DFT results

| Crystal | Space group | System | Theory | Remark | Vertical emission energy if radiative (electron capture at charge 0) [eV] | Vertical photoionization energy (electron release from charge -1) [eV] | Vertical emission energy if radiative (hole capture at charge -1) [eV] | Vertical photoionization energy (hole release from charge 0) [eV] |
|---|---|---|---|---|---|---|---|---|
| hafnium(IV) oxide | Pca21 | N_O defect, O site surrounded by 4 Hf atoms averaging 2.18 Å away, m_tot(q = 0) = 1 μB, m_tot(q = -1) = 0 μB, q = 0 not in its ground-state configuration | HISS | such values missed their lab check | 3.34 | 6.05 | 0.92 | 3.63 |